DFT results

Compound & Symmetry & Case & lab value & Method & Remark & Result \\
\hline
trigonal Cs$_{2}$CoS$_{2}$F & P$\bar{3}$m1 & Ba$_{\mathrm{Cs}}$, 1 in 8 & - & HSE06 hybrid DFT & - & computed gap between the highest occupied and lowest unoccupied levels 1.972 eV; total magnetic moment per cell 3 Bohr magnetons; largest local magnetic moment (spin contribution) 2.606 Bohr magnetons \\
3R-silver indium oxide & - & Tl$_{\mathrm{In}}$, 1 in 7 & undoped AgInO2 (α, delafossite, R-3m): band gap = 1.92 eV & HISS & - & computed max. energy gap near E$_{F}$ 2.278 eV; computed gap between the highest occupied and lowest unoccupied levels 2.278 eV \\
monoclinic Sr$_{4}$PSbI$_{2}$ & P2/m & Ge$_{\mathrm{Sb}}$, 1 in 4 & - & r2SCAN+D3(BJ)-ATM & - & total magnetic moment per cell 1 Bohr magnetons; largest local magnetic moment (spin contribution) 0.461 Bohr magnetons \\
orthorhombic PtZnCo$_{7}$ & Imm2 & - & - & DFT (PBEsol) & - & atomic volume 11.2 Å³/atom \\
trigonal HgSnS & P3m1 & - & - & DFT (PBEsol) & doubtful: it relaxed to a cell whose proportions differ from the given one's by over 8% & computed energy gap 0.00 eV \\
trigonal Sc$_{2}$In$_{3}$AlN$_{6}$ & P31m & - & - & WC & - & computed max. energy gap near E$_{F}$ 1.391 eV; computed gap between the highest occupied and lowest unoccupied levels 1.391 eV \\
tetragonal CsMg$_{4}$As$_{3}$ & P4/mmm & - & - & PBE0 & - & computed max. energy gap near E$_{F}$ 2.462 eV; computed gap between the highest occupied and lowest unoccupied levels 2.462 eV \\
rhombohedral Cu$_{3}$P$_{2}$O$_{8}$ & R3 & As$_{\mathrm{P}}$ (site 1 of 2), 1 in 4 & - & HSE06 hybrid DFT & not the ground state & computed gap between the highest occupied and lowest unoccupied levels 3.353 eV; total magnetic moment per cell 6 Bohr magnetons; largest local magnetic moment (spin contribution) 0.779 Bohr magnetons \\
trigonal SrOs$_{2}$O$_{6}$(10$\bar{1}$1) slab & P$\bar{3}$1m & 6.8 Å film & - & HISS+SOC & - & ionization potential 5.01 eV \\
monoclinic MgSnP$_{2}$O$_{8}$ & C2/m & - & - & DFT (PBEsol) & - & electron band mass 0.55 m₀ \\
Ti4C3Bi & P63/mmc & - & - & DFT (PBEsol) & - & density of states within about 0.4 eV of the Fermi energy 0.469 states/eV per atom; G$_{VRH}$ 96.61 GPa; E$_{Hill}$ 244.2 GPa; stiffness matrix element C11 348.3 GPa; stiffness matrix element C12 114.6 GPa; stiffness matrix element C13 90.14 GPa \\
orthorhombic BaCaSn(0 1 0) slab & Pnma & 7.9 Å film & - & MACE-MPA-0 (machine-learned potential) & - & surface formation energy 0.55 J/m^2 \\